DFT (r2SCAN) predicts that rhombohedral MgSnO<sub>3</sub> (R3c) (under an applied pressure of 5 GPa) has an enthalpy difference with respect to the R32 structure of -19.93 meV per atom.